Computed values

At the ωB97M-V//ωB97X-D3(BJ) level, dissociative ionization of gaseous InCl(NH2) by electron impact to give InCl + NH2⁺ + 2 e⁻ (remark: not checked against measurements) shows a thermochemical threshold energy at 0 K of 12.04 eV.